DD-r²SCAN run on InGaZnO4 (P2/m), vacancy of In next to a vacancy of O, with its cations ordered, on the In site with 6 O neighbours at a mean 2.19 Å and the O site with 3 In + 1 Zn neighbours at a mean 2.12 Å, net spin 1 μB at charge +2 and 2 μB at charge +1, in a metastable form at charge +2 (remark: may be a broken-symmetry spin state; one charge is never the lowest (negative U)) finished: trap level Et − Ev (2+/+) = 0.52 eV, trap depth Ec − Et (2+/+) = 3.56 eV
transition-state theory on r²SCAN+rVV10 run on methylated a-SiO2 (SiOCH model) with 2.8 Si-CH3 and 1.4 OH per nm², reaction [C2H3O2]* + Ru(C6H6)(chd) → [C2H3O2]Ru(C6H6)* + chd (Ru(C6H6)(chd) = (benzene)(1,3-cyclohexadiene)ruthenium) at a full inhibitor layer of acetic acid (bound by AcOH + OH* → C2H3O2* + H2O; 0.7 per nm²), 1.45 nm² slab cell, gas phase at 10 Pa (remark: not checked against measurements; from a constrained structure, not a true saddle; one patch of a glass that a learned potential made; the products lie above the transition state; the separated products may be too high; the slab may have a lower form; with estimated vibrations) finished: log10 of the net turnover frequency in s⁻¹ at 150 °C, neglecting competing reactions = -37.6, log10 of the net turnover frequency in s⁻¹ at 250 °C, neglecting competing reactions = -30.1, log10 of the net turnover frequency in s⁻¹ at 350 °C, neglecting competing reactions = -25.0
LAK on r²SCAN geometries run on a-InGaO (In:Ga = 1:5), In atom (neighbours O at 2.04, 2.06, 2.10, 2.18 and 2.30 Å; nearest metal Ga at 3.25 Å; 5.19 Å from the defect) at an O vacancy (charge +1; the missing O was bonded to 1 In and 2 Ga; nearest metals Ga at 1.5 Å, Ga at 2.0 Å, In at 2.5 Å, Ga at 3.3 Å and Ga at 3.6 Å) (remark: not checked against measurements; a learned potential made the glass; the isotropic part lacks core polarization; this form is never the stable one in HSE06) finished: isotropic part of the ¹¹⁵In hyperfine tensor = 133 MHz, weakest principal hyperfine coupling to the indium-115 nucleus = 130 MHz, ¹¹⁵In A-tensor principal value (middle by absolute value) = 130 MHz, largest-magnitude principal value of the ¹¹⁵In hyperfine tensor = 139 MHz
r²SCAN on HSE06 geometries run on HfO2 (Pca21), vacancy of O, charge -1, spin 1/2, on the O site with 4 Hf at a mean 2.18 Å, about C1 symmetry, nucleus: Hf with 6 O at 2.04 to 2.23 Å, 3.38 Å from the atom with the most spin (remark: hardly checked against measurements for such a metal; the electron may be partly the host's own; the orbital term is left out, and may be large; the isotropic part lacks core polarization) finished: isotropic component of the ¹⁷⁷Hf hyperfine tensor = 78.1 MHz, axial part (A∥ − A_iso)/2 of the ¹⁷⁷Hf hyperfine tensor = 5.31 MHz
r²SCAN (VASP) run on Ru (Fm-3m, no. 225), interstitial F atom at an intrinsic stacking fault (ISF) on (111) finished: QTAIM charge of F at the energetically most favorable site in the fault = -0.7 e, d_min(F–Ru) at the minimum-energy site in the fault = 1.987 Å, Bader charge of F far from the fault = -0.6 e, smallest fluorine–ruthenium separation well away from the fault = 1.989 Å, relaxation volume Ω_rel in the bulk-like region distant from the fault = 13.7 Å3
HISS + one-dimensional multiphonon theory with HSE06 coupling run on diamond cubic Si (Fd-3m), N on Si's site next to a vacancy of Si, net spin 1 μB at charge 0 and 0 μB at charge -1 (remark: the spin is unsure; such values missed their lab check badly, and real capture can be far faster) finished: direct MPE electron capture cross section at 300 K (initial charge 0) = 1.1e-13 cm²